First-principles data

| formula | symmetry | case | theory | quadrupole coupling constant CQ(²⁷Al) [MHz] | Voronoi atomic spin population ρ [electrons] |
|---|---|---|---|---|---|
| theta-Al2O3 | C2/m | (V_Al + V_O) complex, charge 0, spin 1/2, on the Al site with 4 O at a mean 1.77 Å and the O site with 3 Al at a mean 1.83 Å, about Cs symmetry, nucleus: Al with 6 O at 1.85 to 2.04 Å, 1.89 Å from the atom with the most spin, mean of 2 alike | PBEsol on HSE06 geometries | 3.28 | -0.004 |